Compound  Symmetry  Theory  Result
orthorhombic LaYTe₃  Pnma  r²SCAN shifted to the HSE06 gap+SOC  theoretical onset above band gap 0.59 eV; onset of direct absorption at 10 per μm 2.00 eV; direct absorption at 589 nm 11 per μm; efficiency of an ideal solar cell 0.5 μm thick by direct absorption 7.8 %
monoclinic La₄PNS₂  P2/m  r2SCAN  field gradient Vzz (P) 0.42 ×10²¹ V/m²; field gradient's asymmetry (P) 0.42; field gradient Vzz (N) -0.28 ×10²¹ V/m²; field gradient's asymmetry (N) 0.66; quadrupole coupling size (N) 0.140 MHz; highest NQR line (N) 0.128 MHz
monoclinic chromium(II) bromide (CrBr₂)  C2/m  r²SCAN+U+rVV10  electron mass (at 25° from the normal to the ab plane) 3.8 m_e; electron mass (along b) 6.1 m_e
hexagonal HfZrBiAs  P6₃mc  r2SCAN  volume 23 Å³/atom
tetragonal ordered Sr₀.₂Ca₀.₈Zn  P4/mmm  r2SCAN  states at the Fermi level 0.61 per eV per atom
monoclinic Fe₂Pd₈Sn  C2/m  r2SCAN  sizes of spin moments (with spin-orbit coupling, Fe) 3.50 μB; net spin moment (with spin-orbit coupling) 8.24 μB per formula unit
tetragonal Mg₂Pt₉Ga  P4/mmm  r2SCAN  volume 15 Å³/atom
La4NiZn  P21/m  r2SCAN  plasma frequency 2.57 eV; rms Fermi velocity 2.78 ×10⁵ m/s; resistivity times mean free path 22.2 ×10⁻¹⁶ Ω m²; lowest plasma frequency 2.46 eV; highest plasma frequency 2.74 eV; resistivity times mean free path along best axis 20.0 ×10⁻¹⁶ Ω m²
MnNi9Al2  P4/mmm  r2SCAN  quadrupole coupling size (Al) 0.185 MHz; highest NQR line (Al) 0.055 MHz
monoclinic ZnCm₂TiO₆  P2₁/c  r2SCAN  nearest neighbours (Ti–O) 1.96 Å; nearest neighbours (Zn–O) 2.09 Å; nearest neighbours (Cm–O) 2.32 Å
triclinic FeCr₂V₃(PO₄)₆  P1  r²SCAN+U  electron mass (at 8° from c) 6.1 m_e; electron mass (at 6° from [11−1]) 22 m_e; electron mass (at 4° from [1−10]) 32 m_e
anatase-type zirconium dioxide  I4₁/amd  r2SCAN  mean electron effective mass 0.67 m_e